Computed values

Calculations on beta-TiCu3 with HSE12 yield a density of states within about 0.2 eV of the Fermi level of 0.458 states/eV per atom.
With HSE03, we obtain for scandium selenide (Sc2Se) (P4/nmm, tetragonal) (in the Sc2S lattice) a density of states within about 0.2 eV of the Fermi level of 0.541 states/eV per atom.
Calculations on Nb2AuC (R-3m) with GGA-PBEsol yield a density of states within about 0.2 eV of the Fermi level of 0.491 states/eV per atom, a mean Fermi velocity of 4.880 10⁵ m/s, a shear modulus (Hill average) of 91.00 GPa, a Young's modulus (Hill average) of 238.6 GPa, an elastic constant C11 of 351.4 GPa and an elastic constant C12 of 119.0 GPa.
Calculations on Sc2HfIr2 (P-3m1) (+2.25% uniaxial strain along [11-20], other dimensions held) with rev-vdW-DF2 yield a density of states within about 0.2 eV of the Fermi level of 0.606 states/eV per atom.